B4PN3 (space group P-43m)
functional: B3LYP
calculated minimum direct band gap: 3.493 eV

Bi<sub>2</sub>O<sub>2</sub>S (bismuth oxysulphide) (space group R3m)
functional: rev-vdW-DF2
E<sub>form</sub>: -0.90 eV atom⁻¹